BaTi2As2O (P4/mmm, #123) by DFT (LDA) => volume 18.7 Å³ per atom
Zr4PdCd (P4/mmm) by DFT-PBEsol => net magnetic moment 0.00 μB per atom
Zr4O5N2 (I4cm, #108) by DFT-HSE06 => calculated least direct gap 3.78 eV, calculated band gap with spin-orbit coupling 3.62 eV, density 6.04 g/cm³, energy above competing phases 15 meV/atom
Hg3In2Se6 (10-10) surface (R3, #146) by r2SCAN+rVV10 => surface energy 0.39 J/m²